Computed values

fluorite CoSi2 Σ9 (221)[1-10] symmetric tilt grain boundary with Mn replacing Si, 0.79 solutes per nm² of boundary by RPBE (remark: not checked against measurements) => segregation energy from the same sort of site in bulk CoSi2 (negative if bound) at the most stable site -0.92 eV